We ran B3LYP-D4/C-PCM on the first transition state in the aqueous cleavage of the In-O bond of In(OH)2(H2O)-OSn(OH)3 (a cluster model of an oxide of In, Ga, Zn or Sn, such as IGZO or ITO) by H3PO4 (3 further explicit waters, etchant at 1 mol/L, a path on which the metal first binds the new group; at this point: In-O forms) and found that its angle θ between the incipient bond and the bond to the leaving group (LG) is 76 deg.
We ran B3LYP-D4/C-PCM on the first transition state in the aqueous cleavage of the Y-O bond of Y(OH)F(H2O)-OY(OH)2(H2O) (a cluster model of Y2O3) by H2O2 (keeping its O-O bond) (3 further explicit waters, etchant at 1 mol/L, a path on which the metal first binds the new group; at this point: Y-O forms and H transfer) and found that its angle θ between the incipient bond and the bond to the leaving group (LG) is 72 deg.